With rSCAN, we obtain for a sheet of ZrSeTe (remark: doubtful) a work function of 4.97 eV.

Calculations on a sheet of InSe (two layers, turned 180°, Se over Se) with PBE+D3(BJ) yield an ionization potential of 5.73 eV.

Calculations on rock-salt BaTe (Fm-3m) with PBEsol yield a mean electron effective mass of 0.34 electron masses.

Calculations on tetragonal SrCaCo$_2$O$_4$ (P4/mmm) (superlattice with a 2 + 2 repeat) with PBE yield a net magnetic moment of 0.52 μB per atom.

With PBEsol, we obtain for tetragonal tungsten disilicide a density of states within about 0.4 eV of the Fermi level of 0.130 states/eV per atom.

With PBE, we obtain for PbFCl-type BaFI a mean electronic relative permittivity of 3.608, a long-wavelength refractive index (mean over directions) of 1.899 and a birefringence (extraordinary less ordinary index) of -0.059.

With PBE+D3(BJ), we obtain for a 2D slab of CdInAlS$_4$ (2L, θ = 0°, S aligned over a deeper S atom) (remark: doubtful) an ionization potential of 5.06 eV.

Calculations on Ti2W2CN (Imm2) with PET-OMAD-S (machine-learned potential) yield a formation energy of -0.68 eV per atom.

With r2SCAN, we obtain for trigonal Zr$_4$C$_2$SeS (P$\bar{3}$m1) (superlattice with a 2 + 2 repeat) (remark: doubtful: differences from other cells or methods may come from unequal k-meshes, smearings or other settings) a mean distance from S to its 6 nearest neighbours of 2.698 Å and a mean distance from Se to its 6 nearest neighbours of 2.788 Å.

Calculations on WMoCo3Ni3 (P-6m2) (1 + 1 superlattice) with PBE yield a density of states within about 0.4 eV of the Fermi level of 0.944 states/eV per atom.

With PBE, we obtain for rutile vanadium dioxide a net magnetic moment of 0.33 μB per atom.

Calculations on orthorhombic NaLiBi$_2$Te$_4$ (Pmma) (superlattice with a 2 + 2 repeat) with PBEsol (remark: doubtful: differences from other cells or methods may come from unequal k-meshes, smearings or other settings) yield a formation energy of -0.46 eV per atom.